Sn2As2STe4 (P-3m1), fixed Sn2Sb2STe4 cell | LDA | calculated smallest valence-to-conduction band gap at the same k-point 0.451 eV
Ga5Al2SbAs6 (R3m), +1% axial strain in the [11-20] direction | HISS+SOC | calculated smallest valence-to-conduction band gap at the same k-point 0.705 eV | E_strained − E_unstrained 0.977 meV atom⁻¹ | σ (uniaxial, tension positive) 1.303 GPa